At the DD-PBE0 on HSE06 geometries level, an interstitial Hf atom (Hf_i) in Si (charge +2, spin 1, about C3v symmetry, nucleus: Si with 4 Si at 2.35 to 2.36 Å, 4.53 Å from the atom with the most spin, mean of 6 alike) (remark: the ground state is unsure; the isotropic part lacks core polarization) shows an isotropic ²⁹Si hyperfine coupling a of -10.0 MHz and an axial ²⁹Si hyperfine coupling b (A∥ = a + 2b) of -0.22 MHz.